Simulation summary

We ran rev-vdW-DF2 on splitting of chemisorbed TiF4 into adsorbed TiF3 and a fluorine adatom on Al-terminated Al3Ti(110) (remark: this method puts whole depositions too far uphill) and found that its reaction energy with each species adsorbed separately is 0.85 eV.
When an H-occupied O vacancy in amorphous Ga-Zn oxide with Ga:Zn = 5:1 is calculated with HSE06 (relaxed in HSE06) (remark: a learned potential made the glass; not checked against measurements; leaves out levels buried in the valence band), the scatter (standard deviation) over sites of the occupied Kohn-Sham defect level, q = -1 is 0.30 eV.
When one H2O molecule in non-crystalline TiO2 (at one cell's bottleneck, in a ring of 5 Ti and 5 O atoms, centred 1.6 Å from the nearest atom of the undisturbed glass, closest contact H to O 1.48 Å) is calculated with r2SCAN+rVV10 (remark: not checked against measurements; a learned potential made the glass; bonds of the glass change; for the intact gas, which may also react with the glass; a lower path may be missing), the activation energy of permeability (peak of the lowest-barrier path across the glass, gas-phase reference) is 1.54 eV, the diffusion barrier (highest point on the lowest-barrier path through the glass, relative to the lowest-energy site) is 2.26 eV and the ΔZPE (permeation barrier) is 0.11 eV.
We ran PBEsol + Landauer transport on the fcc Ir(111) / 11 atomic planes of N-terminated rock-salt TiN(111) / fcc Ir(111) junction (listed from the bottom up, matched at 16:13:16 surface cells, strained by up to 0.5%, each crystal's close-packed rows turned from the last one's by 14° then 14°, the two leads aligned) (remark: the same calculation in r2SCAN missed its lab check on sharp joins of pure metals; an idealized interface; a lower structure may exist) and found that its resistance–area product (RA) is 2.39 fΩ m², its electron reflection coefficient R (mean) is 81.9 % and its conductance per area from the Landauer formula is 0.3434 ×10¹⁵ S/m².
When vacancy-mediated ruthenium diffusion in nickel monosilicide (NiSi) (space group Pnma) (on Ni's site, paired with a vacancy of Ni, axes b < a < c) is calculated with r2SCAN, the Bader charge on Ru in the most stable configuration is -1.09 e, the local magnetic moment on Ru in the most stable configuration is 0.0 Bohr magnetons, the relaxation volume in the lowest-energy state is 0.6 Å^3, the d_min(Ru-Si) in the lowest-energy configuration is 2.32 Å and the d_min(Ru-Ni) in the lowest-energy configuration is 2.67 Å.
When a Ga atom (bonded to 5 O at 1.91 to 2.09 Å) in amorphous Ga2O3 (a-Ga2O3) (defect-free, quenched sample 1) is calculated with LAK on r2SCAN geometries (remark: such values missed their lab check; a learned potential made the glass), the C_Q(⁷¹Ga) is -19.0 MHz.
When rutile TiO2 with 2 Al_Ti and 1 V_O per 16-f.u. cell (lowest arrangement found, (110) film at +1% biaxial strain, space group Cm, the ideal rutile cell's axes a ≤ b) is calculated with PBEsol on r2SCAN+rVV10 geometries (remark: not checked against measurements; the rutile cell can't hold a distortion that may lower it; for one orientation of the dopants), the mean Z*aa(O) is -2.72 e, the average O Born charge Z* parallel to b is -2.72 e and the mean Born effective charge Z*cc of O is -3.37 e.
When the gas-phase dissociative electron attachment e⁻ + HfCl(OMe)2 → HfCl(OMe)⁻ + OCH3 is calculated with r2SCAN-D4//ωB97X-D3(BJ) (remark: not checked against measurements), the 0 K thermochemical threshold energy is 4.39 eV.
When cyclo[C(CH2CH3)(O)CCHCHCH]* → cyclo[C(CH2CH3)(O)CCCHCH]* + H* on Ru(10-15) is calculated with harmonic transition-state theory on rev-vdW-DF2 (remark: this method missed its lab check on barriers), the decadic logarithm of the forward rate coefficient in s⁻¹ at 200 °C is 9.5, the decadic logarithm of the forward rate coefficient in s⁻¹ at 300 °C is 10.2, the decadic logarithm of the forward rate coefficient in s⁻¹ at 400 °C is 10.6 and the base-10 logarithm of the per-site reverse rate constant in s⁻¹ at 300 °C and unit coverages is 6.9.
When a Zn atom (neighbours O at 1.94, 1.95, 2.09 and 2.26 Å; nearest metal Zn at 2.78 Å; 2.32 Å from the defect) at an O vacancy (charge +1; the missing O was bonded to 4 Zn; nearest metals Zn at 1.8 Å, Zn at 2.3 Å, Zn at 2.5 Å, Zn at 2.7 Å and Zn at 3.1 Å) in amorphous Ga-Zn-O with Ga:Zn = 1:5 is calculated with LAK on r2SCAN geometries (remark: not checked against measurements; a learned potential made the glass; it may ionize in a larger cell; the isotropic part lacks core polarization; this form is never the stable one in HSE06), the a_iso(⁶⁷Zn) is 5.5 MHz, the principal ⁶⁷Zn hyperfine coupling constant of smallest magnitude is 3.2 MHz, the principal ⁶⁷Zn hyperfine coupling constant of intermediate magnitude is 4.5 MHz and the ⁶⁷Zn HFC tensor principal value of greatest magnitude is 8.8 MHz.
When Mg on Si's site in diamond cubic Si (space group Fd-3m) (charge -2) is calculated with r2SCAN, the shortest Mg–Si distance around Mg (×4) is 2.50 Å and the Mg–Si stretching force constant for the 4 nearest Si neighbors is 6.1 eV/Å².
We ran optB88-vdW//rev-vdW-DF2 on the elementary step ScCl3* → ScCl2* + Cl* at the Al/Sc-terminated (111) surface of Al3Sc (remark: this method puts whole depositions too far uphill) and found that its reaction energy with each species adsorbed separately is 0.69 eV.
We ran RPBE//rev-vdW-DF2 on the reaction Ti(CH3CH(CH2)CH3)F3* → TiF3* + CH3CH(CH2)CH3* on Al-terminated γ-TiAl(110) and found that its Ea from the adsorbed reactant is 1.01 eV.
We ran HSE06 on an O vacancy (charge +1; the missing O was bonded to 1 In and 3 Zn; nearest metals Zn at 1.8 Å, In at 2.0 Å, Zn at 2.5 Å, Zn at 2.8 Å and Zn at 3.7 Å) in amorphous In-Ga-Zn-O (In:Ga:Zn = 5:1:6) (remark: not checked against measurements; a learned potential made the glass; it may ionize in a larger cell) and found that its energy relative to the average of the states with one more and one fewer electron (positive means this form is never stable) is 1.54 eV.
We ran r2SCAN on an extra Ga atom in hydrogenated amorphous silicon carbonitride (SiCN:H) with 39% H (mean over cells' lowest sites) (remark: not checked against measurements; the glass is a bond-switching model) and found that its (1+/0) CTL above the VBM is 2.02 eV.
We ran r2SCAN on an O atom (bonded to 2 In, 1 Ga and 1 Zn; 1.67 Å from the defect) at interstitial H (charge -1; as a hydroxyl; nearest metals Zn at 2.4 Å, Ga at 2.5 Å, In at 2.6 Å, In at 2.7 Å and Zn at 3.0 Å) in a-InGaZnO4 model prepared by cooling at 3 K/ps (remark: not checked against measurements; a learned potential made the glass; it may ionize in a larger cell; metals trap two of the electrons, and in HSE06 such forms are almost never as stable as charge +1; includes a lasting rearrangement of the glass; without the cell's charged background, about 0.2 eV higher per unit of positive charge; with the core hole its sign may differ) and found that its initial-state chemical shift of the O 1s binding energy from its mean in the defect-free film is -0.18 eV and its change in the atom's initial-state O 1s binding energy on introducing the defect is 0.34 eV.
When the elementary step AlHI* → AlH* + I* at the Al/Ir-terminated (110) surface of IrAl is calculated with harmonic transition-state theory on RPBE//rev-vdW-DF2 (remark: the barrier may be far too high, as the path may not begin at the reactant's lowest pose; DFT didn't follow the whole path; the saddle is mainly another motion than the bond's breaking), the base-10 logarithm of the per-site reverse rate constant in s⁻¹ at 300 °C and unit coverages is 7.7.
When PdAsS (space group P213) (r2SCAN structure) is calculated with LAK, the average Fermi velocity is 3.64 ×10⁵ m/s.
When a palladium-on-aluminum substitution (PdAl) in wurtzite aluminum nitride is calculated with r2SCAN with HSE06 band edges, the zero-phonon transition energy for electron capture by the q = 0 defect is 2.82 eV, the lattice relaxation energy for electron capture by the 0 charge state is 0.54 eV, the mean energy of the phonons coupled to electron capture by a center of charge 0 is 85 meV, the lower bound to the Huang-Rhys S factor for electron capture at a centre in charge state 0 is 6.4, the classical nonradiative multiphonon (NMP) barrier for electron capture in charge state 0 is 2.38 eV and the emission linewidth at 300 K for electron capture by the 0 charge state is 0.52 eV.
We ran PBE0-D3(BJ)//ωB97X-D3(BJ) on the oxidative addition Ru(CH2CHCHCH2)(CO)2(g) + SiH2Cl2(g) → Ru(CH2CHCHCH2)(SiH2Cl)Cl(CO)2(g) (remark: the same calculation in ωB97M-V missed its lab check on activation energies) and found that its activation enthalpy at 298 K relative to the separated reactants on the singlet surface is -16.9 kJ/mol.
When gaseous Y(SiH3)3⁻ (doublet, anion of: tris(silyl)yttrium) is calculated with ωB97X-D3(BJ), the centre-to-ligand Y–Si distance is 2.947 Å, the smallest Si–Y–Si bond angle is 112 degrees and the largest Si–Y–Si bond angle is 113 degrees.
When monoclinic (P21/c) Hf0.5Zr0.5O2 with Ho on 6.25% of the cation sites and compensating vacancies on 1.56% of the O sites (stress-free, one quasi-random Hf15Zr15Ho2O63 cell) is calculated with HSE06 (remark: not checked against measurements; 4f levels left out), the computed E_gap (counting any defect levels) is 5.33 eV.
We ran optB88-vdW//rev-vdW-DF2 on SiHCH3* → SiCH3* + H* on Mo(110) (remark: not checked against measurements) and found that its reaction energy with each species adsorbed separately is -0.38 eV.
We ran r2SCAN on a magnesium-on-aluminum substitution (MgAl) in zinc-blende aluminum arsenide (space group F-43m) and found that its distance between Mg and its nearest neighbor As in the 0 charge state is 2.49 Å and its off-center distance of the Mg dopant, charge state 0 is 0.06 Å.